Computed values

PBE0-D3(BJ)//ωB97X-D3(BJ) predicts that the gas-phase ion-pair formation e⁻ + AsCl2(NEtMe) → AsCl(NEtMe)⁺ + Cl⁻ + e⁻ (remark: not checked against measurements) has a thermochemical reaction threshold ΔE(0 K) of 6.53 eV.